1. Sn2Mo (Fddd, No. 70): r2SCAN meta-GGA K0 126 GPa
2. Zn2GeAs3 (Cm): MACE-MPA-0 (machine-learned potential) K0 55 GPa